First-principles data

According to r²SCAN with independent particles and HSE06's gap, NbBO4 (space group I41/amd) has an Abbe's number of 27.1.
At the an independent-particle absorption spectrum (r²SCAN+rVV10, shifted to G0W0's gap) level, monoclinic indium(III) bromide (space group C2/m) (gap: G0W0, wavelength: 230, thickness: 500) shows an Abbe's number of 29.9.
According to an independent-particle absorption spectrum (r²SCAN, shifted to HSE06's gap), SrHI (space group P4/nmm) (gap: HSE06, wavelength: 532, thickness: 500) has an Abbe's number of 23.1.
According to an independent-particle absorption spectrum (r²SCAN, shifted to G0W0's gap), tetragonal LaSbO₃ (space group I4mm) (remark: on G0W0's gap) has an Abbe's number of 22.1, an α(315 nm) of 2.90 per μm, an optical anisotropy Δn (315 nm) of 0.155 and a real refractive index (315 nm) of 2.43.